First-principles data

crystal; functional; P–P distance at the transition state (breaking bond) [Å]; ν‡ (magnitude of the imaginary frequency, fixed slab) [cm⁻¹]; net charge on the adsorbate at the saddle point (Bader partitioning) [e]; ZPE correction to the forward barrier [eV]
reaction P2* → 2 P* on Al-terminated γ-TiAl(110); rev-vdW-DF2; 3.96; 99; -3.18; -0.02